clean AlN(10-10) surface, surface N atom (bonded to 2 Al, and to C of the adsorbate; 0.1 Å above the adsorbate-free surface's top heavy atom) beside reacted CF2 (split into CF (on Al and N) and F (on Al)), adsorption density 1.08 nm⁻² | r2SCAN+rVV10 (remark: other products may be lower) | minimum N–Al bond length: 1.91 Å | d_max(N–Al): 1.92 Å | interatomic distance of the N-C bond (substrate to adsorbate): 1.28 Å